First-principles data

- TiAgAl$_2$ (space group P4/mmm, No. 123), (110)-oriented surface, 8.1 Å slab: GGA-PBE work function Φ 4.27 eV